Simulation summary

[HSE06] (101) Zn₅Zr₄Ca surface in No. 123, thickness t = 6.6 Å: WF = 3.60 eV